Computed values

Formula; Space group; Case; Functional; Remark; Electron affinity [eV]
orthorhombic ordered InP0.2As0.8(100) surface; Imm2; film thickness 8.6 Å; MS0; -; 3.94
trigonal RbGeO6I(11-20) surface; P312; film thickness 5.1 Å; r²SCAN; -; 4.27
Pt3TeS2Se3; -; isolated sheet; GGA-PBEsol; doubtful; 4.17
Zr2NiS4; Cm; (010) surface, 7.3 Å film; SG4; -; 4.05